With HSE06+D3(BJ)//r2SCAN+rVV10, we obtain for a 6-atom W cluster on α-cristobalite SiO2(101) with 4.9 single silanols per nm² (lowest form found, unreacted with the surface) (remark: the same calculation in r2SCAN+rVV10 missed its lab check; may include a change of the surface itself; rests on an intact structure that is metastable against reacting with the surface) a binding energy per atom relative to isolated adatoms (positive = bound) of 4.17 eV, an average energy per atom needed to remove all atoms of the cluster from the surface to vacuum as free atoms of 4.56 eV and an energy required to break up into separate 4- and 2-atom clusters on the surface of 7.57 eV. Calculations on the unimolecular gas-phase decomposition of AlH(OH2) to AlH + H2O with B2GP-PLYP-D3(BJ)//ωB97X-D3(BJ) (remark: not checked against measurements; a structure keeps a stray imaginary mode) yield a 0 K bond dissociation energy of 0.35 eV. With HSE06 hybrid DFT, we obtain for a Si dangling bond (backed by three O) with added H near the interface of SiO2 on Si(001) (model 3) (3.6 Å into the a-SiO2 from interface 2) (remark: one site in one model) a M_tot (spin) for charge state 0 of 0.00 Bohr magnetons. With DFT (PBEsol), we obtain for polar orthorhombic (Pca21) ZrO2 with La on 6.25% of the cation sites and compensating vacancies on 1.56% of the O sites ((111) film at 0% biaxial strain, one quasi-random Zr30La2O63 cell) (remark: not checked against measurements) a unit-cell parameter a of 5.281 angstrom, a b lattice parameter of 5.078 angstrom and a unit-cell dimension along the c axis of 5.122 angstrom.